Simulation summary

When a slab model of the tetragonal HfO2 (101) surface (P42/nmc, free-standing, 5 cation layers) (indexed on a 3.6 × 3.6 × 5.2 Å cell, with 1 HF taken up on each face per 45 Å² cell) is calculated with r²SCAN+rVV10 (remark: not checked against measurements; the bare film is only metastable), the energy change from the bare film (per HF taken up, negative if favorable) is -2.480 eV.

We ran rev-vdW-DF2 on inward hopping of H atoms at the RuAl(110) surface with Al/Ru termination (the most weakly bound atom of an adsorbed layer of 10.5 H atoms/nm² (8 per cell), with the others left on the surface, from its most stable site up to 2.15 Å deep to that 2.15 to 4.3 Å deep) (remark: not checked against measurements) and found that its overall barrier (without zero-point energy) is 0.14 eV, its zero-point correction to the barrier is -0.05 eV and its rate prefactor (300 °C) is 1e+13 s⁻¹.

When an O atom (bonded to 2 Ga and 1 Zn; 3.36 Å from the defect) at interstitial H (charge -1; as a hydroxyl; nearest metals Ga at 2.4 Å, Ga at 2.6 Å, Zn at 2.7 Å, Ga at 2.8 Å and Ga at 2.8 Å) in a-GaZnO (Ga:Zn = 1:1) is calculated with HSE06 on r²SCAN geometries (remark: such values missed their lab check; a learned potential made the glass; metals trap two of the electrons), the quadrupole coupling C_Q of ¹⁷O is 5.17 MHz.

When the band of the antisymmetric W-C stretch of C bonded to O and three W (mixed with the symmetric W-O stretch of O bonded to C and two W; the higher in wavenumber of 2 such; one mode per cell) at the reacting site after the step Mo(CO)6 → Mo(CO)5* + CO* on bare W(110) surface (1.1 nm² cell) is calculated with r²SCAN+rVV10 (remark: the product may have lower forms), the mean length of the stretching bonds is 2.126 Å, the Cartesian force constant between the bond's two atoms (along the bond) is 10.9 eV/Å² and the share of the named motion in the band is 48 %.

When the removal of one surface atom as GeBr2(g) on Ge(100)(2×1)-H (one H atop each dimer atom) with 1.6 Br per nm² substituted for H (1.28 nm² cell) is calculated with r²SCAN+rVV10 (remark: not checked against measurements; an upper bound), the removal energy (at the easiest site found, with any ligands taken from the surface) is 4.76 eV.

We ran r²SCAN with HSE06 band edges on N_i in Al3GaP4 [#215] (an ordered alloy, in the growth that favours it most, with chemical potentials relative to the elements of -1.76 eV for N) (remark: a lower state may be missing; not checked against measurements) and found that its formation energy with Fermi level at valence band top (charge +2) is 2.95 eV, its formation energy with Fermi level at valence band top (charge +1) is 2.99 eV, its formation energy with Fermi level at valence band top (charge 0) is 3.40 eV, its formation energy with Fermi level at valence band top (charge -1) is 4.94 eV, its formation energy with Fermi level at valence band top (charge -3) is 10.35 eV and its formation energy with Fermi level in mid gap is 3.40 eV.

We ran r2SCAN on a Ga atom (bonded to 5 O at 1.88 to 2.32 Å) in amorphous mixed oxide of indium, gallium and zinc in the atomic proportions 3:2:1 (defect-free, quenched sample 5) (remark: such values missed their lab check; a learned potential made the glass) and found that its quadrupole coupling C_Q of ⁷¹Ga is -16.8 MHz and its field-gradient asymmetry η is 0.26.

We ran PBE0-D3(BJ)/SMD//B3LYP-D4 on the aqueous cleavage of the Si-N bond of Si(OH)F2-NHSiH3 (a cluster model of silicon nitride) by two HF (3 further explicit waters, etchant at 1 mol/L, its parts already together, associative path) (remark: this method missed its lab check; the change with temperature is unreliable; ωB97M-V's Si-N barriers are far below those from measured etch rates) and found that its log10 of the Eyring rate per bond in s⁻¹ (80 °C, 1 mol/L of preassociated etchant) is 5.2.

When N_i-Fe_Ga in GaN (charge +1, spin 5/2, about C1 symmetry, nucleus: N with 1 N at 1.25 Å, 1 Fe at 1.90 Å and 1 Ga at 1.91 Å, part of the defect, 1.9 Å from the atom with the most spin) is calculated with DD-PBE0 on HSE06 geometries (remark: a state with opposed spins is lower; not HSE06's ground state; the sign means little, as η is near 1), the quadrupole coupling eQVzz/h of ¹⁴N is 1.28 MHz.

We ran r²SCAN+rVV10 on the band of the O-H stretch of weakly hydrogen-bonded OH bonded to Si (the higher in wavenumber of 2 such; 2 modes per cell) at the reacting site before the step O-H* + Ir(EtCp)(cod) → O-Ir(cod)* + EtCpH (cod = 1,5-cyclooctadiene) on α-cristobalite SiO2(101) surface with 4.9 single silanol groups per nm² (1.6 nm² cell) (remark: such values missed their lab check in r2SCAN+rVV10) and found that its harmonic wavenumber (intensity-weighted mean) is 3773 cm-1 and its harmonic wavenumber with D in place of H is 2747 cm-1.

When interstitial H in amorphous In-Al-Zn oxide (In:Al:Zn = 3:1:2) (Fermi level at the conduction band minimum, against ½H2) is calculated with HSE06 (relaxed in HSE06) (remark: a learned potential made the glass; the activation energy is too high, to judge by measurements on In-Ga-Zn oxides), the standard deviation over samples of the lowest formation energy plus long-range migration barrier (charge +1) is 0.06 eV.

We ran r²SCAN+rVV10 on one HF molecule in x = 1.5 composition of a-SiOₓ modeled by Si44O66 (at one cell's bottleneck, in a ring of 7 Si and 7 O atoms, centred 2.33 Å from the nearest atom of the undisturbed glass, closest contact H to O 1.53 Å) (remark: not checked against measurements; the glass is a bond-switching model) and found that its barrier to permeation (highest point of the easiest path through the glass, relative to the free gas) is 0.06 eV, its barrier to diffusion (highest point of the easiest path through the glass, relative to the lowest site) is 0.69 eV and its zero-point correction to the barrier to permeation is 0.08 eV.

When Pt_Ga in GaAs (charge 0, spin 3/2, about Td symmetry, nucleus: Ga with 4 As at 2.45 to 2.46 Å, 3.99 Å from the atom with the most spin, mean of 12 alike) is calculated with HSE06 (remark: the ground state is unsure), the net spin on the atom (in its Voronoi cell) is 0.026 electrons, the net s spin on the atom (in its PAW sphere) is 0.003 electrons, the net p spin on the atom (in its PAW sphere) is 0.011 electrons and the net d spin on the atom (in its PAW sphere) is 0.007 electrons.

When an O atom (bonded to 3 Ga and 1 Zn; 2.54 Å from the defect) at an O vacancy (charge +2; the missing O was bonded to 2 Ga and 2 Zn; nearest metals Ga at 2.2 Å, Ga at 2.4 Å, Zn at 2.5 Å, Zn at 2.8 Å and Ga at 3.4 Å) in a-GaZnO (Ga:Zn = 5:1) is calculated with HSE06 on r²SCAN geometries (remark: such values missed their lab check; a learned potential made the glass), the quadrupole coupling C_Q of ¹⁷O is 1.95 MHz.

When V_Mo-P_S in 2H-MoS2 (2H polytype, at the measured lattice, charge -3, C1 but nearly Cs symmetry, local vibrational mode: the highest of 2, mainly a stretch of S-P) is calculated with RPBE (remark: the structure may be metastable in r2SCAN), the harmonic wavenumber is 508 cm-1.

When W_In-Li_Zn in ZnGaInO4 [#10] (Ga and Zn ordered in rows, charge 0, spin 1, on the In site with 6 O at a mean 2.19 Å, about C1 symmetry, nucleus: In with 6 O at 2.14 to 2.23 Å, 3.33 Å from the atom with the most spin, mean of 2 alike) is calculated with DD-PBE0 on HSE06 geometries (remark: sensitive to the k-mesh; the isotropic part lacks core polarization), the isotropic ¹¹⁵In hyperfine coupling a is 227 MHz and the axial ¹¹⁵In hyperfine coupling b (A∥ = a + 2b) is 2.56 MHz.

We ran ωB97M-V/SMD//B3LYP-D4 on the aqueous cleavage of the Si-O bond of Si(OH)2F-OSiH3 (a cluster model of SiO2) by water (no further explicit waters, etchant at 1 mol/L, associative path) (remark: this method missed its lab check) and found that its electronic energy of the reactant complex relative to the separated reactants is -23.7 kJ/mol, its electronic energy of the first transition state relative to the separated reactants (Si-O forms) is 3.2 kJ/mol, its electronic energy of the intermediate relative to the separated reactants (adduct) is -3.8 kJ/mol, its electronic energy of the second transition state relative to the separated reactants (Si-O breaks and H transfer) is 92.8 kJ/mol and its electronic energy of the product complex relative to the separated reactants is -2.7 kJ/mol.

We ran rev-vdW-DF2 on decomposition of adsorbed CH3OH to adsorbed CH3 and adsorbed OH on Ir(211) with 12.8 preadsorbed F atoms per nm² (1.09 nm² cell) (remark: the barrier may be far too high, as the path may not begin at the reactant's lowest pose) and found that its C-O distance in the transition state (breaking bond) is 2.33 Å, its magnitude of the transition state's imaginary frequency (rigid slab) is 294 cm-1, its net Bader charge on the adsorbate in the transition state is 0.19 e and its zero-point correction to the forward barrier is -0.14 eV.

When the reaction H2* → 2 H* on Ru(10-15) precovered with 2.4 Me-amd per nm² (1.69 nm² cell, Me-amd: N,N'-dimethylacetamidinate) is calculated with r²SCAN+rVV10//rev-vdW-DF2 (remark: the same calculation in rev-vdW-DF2 missed its lab check on clean surfaces' barriers; an adsorbed state may be short-lived; it may split as it lands), the activation barrier from the adsorbed reactant is 0.23 eV.

We ran HSE06-D3(BJ)//r²SCAN+rVV10 on the etch step (*N)2(*NH)SiCl + HF(g) → (*N)2SiClF···*NH2 (HF adding across the Si-N back bond (to *NH)) on β-Si3N4(0001) (NH2: 6.0 nm⁻², NH: 6.0 nm⁻²) (1.50 nm² cell) (remark: not checked against measurements) and found that its adsorption energy before reaction (negative if bound) is -0.75 eV.

We ran PBEsol on Ta_5 on Si(111):CH3, one CH3 per outermost Si atom (lowest form found, unreacted with the surface) (remark: the same calculation in r2SCAN+rVV10 missed its lab check; includes a change of depth between the clusters; rests on an intact structure that is metastable against reacting with the surface) and found that its energy to split into adsorbed clusters of 3 and 2 atoms is 6.38 eV.

When Ge(GeH3)3-H + H2O2 + NH3 in water, oxidation at the Ge-H bond (cluster model of germanium) (3 further explicit waters, etchant at 1 mol/L, its parts already together, one-step oxidation) is calculated with ωB97M-V/C-PCM//B3LYP-D4 (remark: this method missed its lab check; probably too high, as this functional overestimates saddles with a long O-O bond; ωB97M-V's barriers for Ge and SiGe are far above those from measured etch rates), the Gibbs energy barrier at 25 °C (largest rise from the reactants or any minimum reached first) is 170.7 kJ/mol and the log10 of the Eyring rate per bond in s⁻¹ (25 °C, 1 mol/L of preassociated etchant) is -17.1.

When the third transition state in the aqueous cleavage of the Si-Si bond of SiF3-Si(GeH3)3 (a cluster model of SiGe) by water (3 further explicit waters, in pure water, associative path; at this point: 2 H transfers) is calculated with ωB97M-V/SMD//B3LYP-D4, the intrinsic atomic orbital charge on the central Si is 2.12 e and the intrinsic atomic orbital charge on the leaving Si is -0.40 e.

We ran LDA on ZrO2 (polar orthorhombic, No. 29) doped with Y on 6.25% of cation sites and H on 3.12% of anion sites (stress-free, one quasi-random Zr30Y2O62H2 cell, lowest unconstrained path found for polarization reversal in 32 formula units) (remark: not checked against measurements; its saddle is one of uniform reversal) and found that its switching barrier is 33.6 meV per formula unit.

We ran r2SCAN on brittle cleavage along a (100) sheet of Ag solutes occupying Mo lattice sites in Mo [#229] (2.52 Ag per nm² or 1 per 4 primitive cells of the plane, neutral cell, cut between atomic planes 1.58 Å apart) (remark: not checked against measurements; r2SCAN probably overstates the clean faces' magnetism) and found that its change in the rigid work of separation per Ag atom (from the pure crystal's) is -2.94 eV, its peak traction (in rigid separation) is 36.8 GPa and its relative change in the peak traction (from the pure crystal's) is -14.2 %.

When ZrO2 (Pca2₁) ((011) film at +1% biaxial strain, uniform polarization reversal with the polar and spacer layers swapping roles) is calculated with r²SCAN+rVV10 (remark: this method missed its lab check; real films switch at far lower fields), the intrinsic coercive field from the path's steepest slope (forward) is 10.6 MV/cm and the intrinsic coercive field from the path's steepest slope (backward) is 10.5 MV/cm.

We ran r²SCAN+rVV10//rev-vdW-DF2 on the reaction ScCp2Cl* → Sc(cyclo[CCHCHCHCH])CpCl* + H* on Al/Sc-terminated Al3Sc(111) precovered with 6.9 Cl per nm² (2.03 nm² cell) (remark: the same calculation in rev-vdW-DF2 missed its lab check on clean surfaces' barriers; any barrier to entering the layer is left out) and found that its energy of the transition state relative to the gas-phase reactant is -0.11 eV.

When Cr_Si in sinoite (Si2N2O) (charge -2, spin 2, about C1 symmetry, nucleus: Si with 1 O at 1.58 Å and 3 N at 1.74 to 1.75 Å, 2.98 Å from the atom with the most spin) is calculated with PBEsol on HSE06 geometries, the net spin on the atom (in its Voronoi cell) is 0.022 electrons.

We ran r²SCAN on r²SCAN+rVV10 geometries on P-substituted 2H-MoSe2 (P63/mmc, 1.56% of Se replaced, N_P = 5.0×10²⁰ cm⁻³) (bulk layered crystal, periodic array of neutral dopants, at the undoped r2SCAN+rVV10 lattice, no spin-orbit coupling) (remark: not checked against measurements) and found that its magnetic moment per dopant is 0.15 μB, its magnetic moment on P is 0.02 μB and its magnetic moment on P's neighbors is 0.04 μB.

We ran PBEsol on HSE06 geometries on Ge_Al-Ge_Al in AlN (charge +1, spin 1/2, about Cs symmetry, nucleus: Al with 4 N at 1.88 to 1.90 Å, 3.16 Å from the atom with the most spin, mean of 2 alike) (remark: this charge is never the stable one) and found that its quadrupole coupling eQVzz/h of ²⁷Al is -2.19 MHz and its net spin on the atom (in its Voronoi cell) is 0.009 electrons.

When Co on Ge's site in rutile GeO2 [P42/mnm] (charge -2, spin 3/2, about D2h symmetry, nucleus: O with 2 Ge at 1.81 Å and 1 Co at 2.01 Å, 2.01 Å from the atom with the most spin, mean of 4 alike) is calculated with r²SCAN on HSE06 geometries, the quadrupole coupling eQVzz/h of ¹⁷O is -7.03 MHz and the net spin on the atom (in its Voronoi cell) is 0.048 electrons.

When a surface O atom (bonded to 2 H and Ta; donating an H bond to O; 2.3 Å below the adsorbate-free surface's top heavy atom) beside the adsorbed product of the step O-H* + O-TaCl4* → (O)2TaCl3* + HCl (earlier: TaCl5 binds at O-H and loses Cl as HCl) on amorphous Ta2O5 with 4.7 OH per nm² (coverage 0.79 per nm²) is calculated with r²SCAN on r²SCAN+rVV10 geometries (remark: one small patch, and a learned potential made the glass; the surface is metastable, as it has a lower form; the product may have lower forms), the Bader charge of O (ground state) is -1.28 e and the Bader charge of O (with the core hole, counting its charge) is -0.80 e.